{"compound": "hydroxylated MgO(111) bearing 13.1 bridging OH groups per nm²", "system": "reaction O-H* + HfCl4 → O-HfCl3* + HCl (first ligand exchange), lateral cell area of 0.91 nm²", "method": "r2SCAN+rVV10", "zero-point correction to the activation barrier (from the adsorbed state) [eV]": -0.15, "zero-point correction to the transition-state energy (relative to the separated reactants) [eV]": -0.09, "zero-point correction to the adsorption energy before reaction [eV]": 0.05, "zero-point correction to the reaction energy (from the separated reactants to the separated products) [eV]": -0.10}